First-principles data

Task: estimate the r2SCAN (VASP) result for Si_N at the (111) intrinsic stacking fault in AlN (aluminum nitride) (space group F-43m) (q = -1, with respect to the same defect in the bulk on the polar fault's low-energy side) (remark: not checked against measurements; uncertain by about 0.02 eV from the potential step across the fault).
Answer: relative energy of the site in a hexagonally stacked layer 0.3 Å from the fault centre towards the anion-terminated face 0.530 eV, E_seg (hexagonal stacking, 2.2 Å from the fault midplane toward the cation face) 0.654 eV, site energy at 2.8 Å from the fault center toward the anion face (cubic stacking) 0.086 eV, segregation energy in a cubic-stacked layer 4.7 Å from the fault centre towards the cation face 0.485 eV and segregation energy in a cubic-stacked layer 12.3 Å from the fault centre towards the cation face 0.523 eV

Q: What does r2SCAN (VASP) give for substitutional Ga on the Sc sublattice at an anti-phase boundary on (111) in Al3Sc (scandium trialuminide) (space group Pm-3m) (shift vector (1/2)[1-10], taking its bulk site as zero) (remark: not checked against measurements; the reference site may not be converged)?
A: The segregation energy at a site with 11 aluminum and 1 scandium neighbours, 1.2 Å from the fault centre is -0.811 eV, the E_site at d = 3.5 Å from the fault center (next to 12 Al) is -0.187 eV, the E_site at d = 5.9 Å from the fault center (next to 12 Al) is -0.008 eV and the E_site at d = 8.3 Å from the fault center (next to 12 Al) is -0.038 eV.

Q: What does HSE06 on r2SCAN geometries (VASP) give for substitutional B solute on the In site at a coherent (111) twin boundary in InP (indium phosphide) (space group F-43m) (rotational twin, q = 0, referenced to the corresponding bulk site) (remark: not checked against measurements; a relaxation didn't converge)?
A: The relative energy of the site in a hexagonally stacked layer 1.3 Å from the fault centre towards the anion-terminated face is 0.046 eV and the segregation energy in a cubic-stacked layer 2.1 Å from the fault centre towards the cation face is -0.018 eV.

Q: What does GGA-PBEsol give for the aluminum impurity atom on the (111) facet of Ir (iridium) (space group Fm-3m) (unreconstructed vicinal (332) surface, close-packed B-type steps (triangular microfacet), terrace width 12.5 Å, one Al per 8.1 Å of step length, relative to Al substituting for a surface Ir atom at the terrace center) (remark: not checked against measurements)?
A: The E_site (solute replacing Ir at the step edge) is -0.50 eV, the site energy of the solute embedded in the lower terrace in place of a top-layer iridium atom at the step foot is 0.47 eV, the relative energy of the step-bound adatom configuration (additional Ir atom taken at the bulk energy per atom) is -0.06 eV and the energy of the terrace adatom site, with the extra Ir atom at its bulk chemical potential is 0.84 eV.

Task: estimate the GGA-PBEsol result for the magnesium impurity atom on the (110) facet of Mo (molybdenum) (space group Im-3m) ((5 4 -1) vicinal without reconstruction, 11.5 Å wide terraces separated by steps running along [1-11], Mg–Mg spacing 8.1 Å parallel to the steps, with respect to Mg replacing an outermost-layer Mo atom midway between steps) (remark: not checked against measurements).
Answer: E_site (solute replacing Mo at the step edge) -0.27 eV, site energy of the solute embedded in the lower terrace in place of a top-layer molybdenum atom at the step foot 0.96 eV, relative energy of the step-bound adatom configuration (additional Mo atom taken at the bulk energy per atom) -0.49 eV and energy of the terrace adatom site, with the extra Mo atom at its bulk chemical potential 0.14 eV

Task: estimate the r2SCAN+rVV10 on rescaled PBEsol geometries result for the solute Zn on the (100) surface of Cu (space group Fm-3m) (unreconstructed, with the step along [011], on the vicinal (9 -1 1) surface with terraces 11.4 Å wide, one Zn per 7.6 Å of step, relative to Zn in place of a top-layer Cu atom in the terrace's middle) (remark: not checked against measurements).
Answer: E_site (solute replacing Cu at the step edge) -0.02 eV, site energy of the solute embedded in the lower terrace in place of a top-layer copper atom at the step foot 0.12 eV, relative energy of the step-bound adatom configuration (additional Cu atom taken at the bulk energy per atom) 0.16 eV and energy of the terrace adatom site, with the extra Cu atom at its bulk chemical potential 0.60 eV

Task: estimate the HSE06 on r2SCAN geometries (VASP) result for substitutional Sb solute on the B site at a coherent (111) twin boundary in BP (boron phosphide) (space group F-43m) (rotational twin, q = 0, referenced to the corresponding bulk site) (remark: not checked against measurements; a lower structure may be missing).
Answer: relative energy of the site in a hexagonally stacked layer 1.0 Å from the fault centre towards the anion-terminated face 0.136 eV and segregation energy in a cubic-stacked layer 1.6 Å from the fault centre towards the cation face -0.223 eV

Q: What does PBEsol on rescaled r2SCAN geometries (VASP) give for Ca on Cd's site at the I2 stacking fault on (0001) in CdSe (space group P63mc) (charge 0, relative to its site in the bulk) (remark: not checked against measurements)?
A: The segregation energy in a cubic-stacked layer 0.4 Å from the fault centre towards the cation face is 0.039 eV and the site energy at 3.1 Å from the fault center toward the anion face (cubic stacking) is 0.019 eV.